Calculated properties

Calculations on cubic strontium hafnium oxide with PET-MAD-S 1.6 (machine-learned potential) yield a lowest optical phonon at the zone centre (negative if imaginary) of -25.57 cm⁻¹.
Calculations on AlGaCu2O4 in P-3m1, No. 164 ((0001) biaxial strain, ε = +2%) with r2SCAN yield a lowest optical phonon at the zone centre (negative if imaginary) of 62.31 cm⁻¹.
Calculations on wurtzite zinc(II) selenide in P63mc, No. 186 ((0001) biaxial strain, ε = +3%) with PBE yield a lowest optical phonon at the zone centre (negative if imaginary) of 53.27 cm⁻¹.
With LDA, we obtain for B19 PdTi in Pmma, No. 51 (ε_[010] = +4.5%, uniaxial) a lowest optical phonon at the zone centre (negative if imaginary) of 83.14 cm⁻¹.
With rVV10, we obtain for Ge2Ga2Te5 in P-3m1 a lowest optical phonon at the zone centre (negative if imaginary) of -60.54 cm⁻¹.
With MACE-MPA-0 (machine-learned potential), we obtain for Al2GaInSb4 in Pm, No. 6 a lowest optical phonon at the zone centre (negative if imaginary) of 40.97 cm⁻¹.
Calculations on beta-GaAlO3 in C2/m (+3.6% biaxial strain in the (010) plane, other dimensions held) with PBE yield a lowest optical phonon at the zone centre (negative if imaginary) of 112.0 cm⁻¹.
Calculations on a sheet of BiSbS3 (in the BiSbSe3 lattice) with MACE-MPA-0+D3(BJ) (machine-learned potential) yield a lowest optical phonon at the zone centre (negative if imaginary) of 43.53 cm⁻¹.
Calculations on AlGa2In3P6 in C2, No. 5 (in the In3Ga2AlAs6 lattice) with PET-OMat-S (machine-learned potential) yield a lowest optical phonon at the zone centre (negative if imaginary) of 74.17 cm⁻¹.
With PET-OMat-S (machine-learned potential), we obtain for Ag4Zn3Sc in Im-3m, No. 229 a lowest optical phonon at the zone centre (negative if imaginary) of -26.74 cm⁻¹.
Calculations on 2H-SiGe ([11-20] axis strained by -4.5%, remaining dimensions unchanged) with vdW-DF-C09 yield a lowest optical phonon at the zone centre (negative if imaginary) of 65.99 cm⁻¹.
Calculations on B2 MgLa ((110) biaxial strain, ε = +1%) with r2SCAN yield a lowest optical phonon at the zone centre (negative if imaginary) of 190.3 cm⁻¹.
Calculations on Re3WS4Te4 in R3m, No. 160 with PET-MAD-S 1.6 (machine-learned potential) yield a lowest optical phonon at the zone centre (negative if imaginary) of 94.59 cm⁻¹.
With SevenNet-l3i5 (machine-learned potential), we obtain for AlTiP2 in P-4m2, No. 115 a lowest optical phonon at the zone centre (negative if imaginary) of 115.4 cm⁻¹.
Calculations on InP (indium(III) phosphide) (+2% (001) biaxial strain, out-of-plane dimension fixed) with PBE yield a lowest optical phonon at the zone centre (negative if imaginary) of 270.8 cm⁻¹.
Calculations on 2H-elemental silver with RPBE yield a lowest optical phonon at the zone centre (negative if imaginary) of 62.58 cm⁻¹.
Calculations on Cd2PI in R3m, No. 160 ((0001) biaxial strain, ε = -0.5%) with LDA yield a lowest optical phonon at the zone centre (negative if imaginary) of 30.32 cm⁻¹.
With PBEsol, we obtain for Ge3S2Se in I4/mmm, No. 139 a lowest optical phonon at the zone centre (negative if imaginary) of -95.63 cm⁻¹.
With PBE, we obtain for Cd3Au2Ni3 in Pmmm, No. 47 ((001) biaxial strain, ε = +1.6%) a lowest optical phonon at the zone centre (negative if imaginary) of 55.06 cm⁻¹.
With MACE-MPA-0 (machine-learned potential), we obtain for pyrochlore Zr2Lu2O7 a lowest optical phonon at the zone centre (negative if imaginary) of -37.88 cm⁻¹.
Calculations on InGa4BN6 in P3m1 with MACE-MPA-0 (machine-learned potential) yield a lowest optical phonon at the zone centre (negative if imaginary) of -68.89 cm⁻¹.
With PBEsol, we obtain for cubic lanthanum aluminum oxide ((001) biaxial strain, ε = +0.8%) a lowest optical phonon at the zone centre (negative if imaginary) of 139.6 cm⁻¹.
Calculations on wurtzite cuprous chloride ((0001) biaxial strain, ε = -3%) with PBEsol yield a lowest optical phonon at the zone centre (negative if imaginary) of 36.88 cm⁻¹.
With PET-OMAD-S (machine-learned potential), we obtain for Na3BiSe4 in I-43m a lowest optical phonon at the zone centre (negative if imaginary) of 50.48 cm⁻¹.